Computed values

Co6AlSi in P4/mmm, (113) surface by DFT (r2SCAN) => surface energy 2.38 J/m2
Y3CuAs2O2 in Cmmm by r2SCAN+rVV10 => V/N 17.9 A^3/atom